| Formula | Space group | Method | Unscreened plasma energy of the conduction electrons [eV] | Lowest principal unscreened plasma frequency [eV] | Position of the lowest plasmon resonance [eV] | Q_LSP (−ε′/ε″) at 633 nm | Solar-weighted absorptance of an optically thick sample [%] | Daylight transmittance of a 10 nm film [%] |
|---|---|---|---|---|---|---|---|---|
| Mg14AlBi | Amm2 | r2SCAN meta-GGA | 5.10 | 4.99 | 11.49 | 2.1 | 13 | 20 |
| Sr5In5Si | P-6m2 | r2SCAN meta-GGA | 2.18 | 1.73 | 10.75 | 0.15 | 43 | 25 |